First-principles data

| Crystal | Case | Method | Remark | ΔE_HOMO relative to the polar Pca2_1 film, aligned at the anions [eV] | Conduction-band offset relative to the polar Pca21 film (anion-aligned) [eV] |
|---|---|---|---|---|---|
| non-polar orthorhombic (Pbcn) HfO2 with Nd on 6.25% of the cation sites and compensating vacancies on 1.56% of the O sites | clamped to the polar phase's (001) plane at -2% biaxial strain, in its own lowest orientation, one quasi-random Hf30Nd2O63 cell | HSE06 on r2SCAN+rVV10 geometries | not checked against measurements; 4f levels left out | -0.28 | -0.38 |
| scandium-doped tetragonal HfO2 (space group P42/nmc) with Sc on 12.5% of its cation sites and compensating vacancies on 3.12% of its O sites | 0% biaxial strain relative to the polar phase's (111) plane, lowest-energy orientation for this phase, one Hf28Sc4O62 SQS cell | HSE06 on r2SCAN+rVV10 geometries | not checked against measurements; the tetragonal cell is distorted, and is tetragonal only on average | -0.06 | 0.48 |
| barium-doped tetragonal Hf0.5Zr0.5O2 (space group P42/nmc) with Ba on 3.12% of its cation sites and compensating vacancies on 1.56% of its O sites | -3% biaxial strain relative to the polar phase's (111) plane, lowest-energy orientation for this phase, one Zr16Hf15BaO63 SQS cell | HSE06 on r2SCAN+rVV10 geometries | not checked against measurements; the tetragonal cell is distorted, and is tetragonal only on average | -0.08 | 0.16 |
| beryllium-doped tetragonal HfO2 (space group P42/nmc) with Be on 3.12% of its cation sites and compensating vacancies on 1.56% of its O sites | 0% biaxial strain relative to the polar phase's (111) plane, lowest-energy orientation for this phase, one Hf31BeO63 SQS cell | HSE06 on r2SCAN+rVV10 geometries | not checked against measurements; the tetragonal cell is distorted, and is tetragonal only on average | -0.14 | 0.62 |
| polar Pca2₁ ZrO2 containing Gd on 12.5% of cation sites together with compensating O-site vacancies on 3.12% of O sites | 0% biaxial strain relative to the polar phase's (001) plane, lowest-energy orientation for this phase, one Zr28Gd4O62 SQS cell | HSE06 on r2SCAN+rVV10 geometries | not checked against measurements; a more distorted form of the stress-free polar phase is lower; 4f levels left out | 0.00 | 0.00 |